Computed values

Calculations on the reaction Ta(N(CH3)2)5* → Ta(CH3NCH2)(N(CH3)2)4* + H* on Al-terminated Al3Ta(110) with harmonic transition-state theory on RPBE//rev-vdW-DF2 (remark: the barrier may be too low, as DFT didn't follow the whole path) yield a log10 of the site-normalized backward rate constant in s⁻¹ at unit coverages, 300 °C of 10.2 and a log10 of the reaction probability per incident gas molecule at 300 °C of -19.2.